{"compound": "(001)-oriented Fe₂CoNi surface", "space_group": "Cmcm", "system": "t_film = 4.1 Å", "method": "DFT (PBEsol)", "magnetization M [μB/atom]": 2.05}